First-principles data

YInSc2N4 [Pmm2]; WC (remark: doubtful: it includes the strain energy of another functional's geometry); enthalpy of mixing ΔH_mix from the Pmmn end members YScN2 and InScN2: 7.462 meV/atom